DFT results

formula  symmetry  case  theory  mean density of states in a window of roughly ±0.4 eV centred on EF [states/eV per atom]
TiNi9Si2  P4/mmm  neutral Ti vacancy, 48-atom cell  SG4  0.829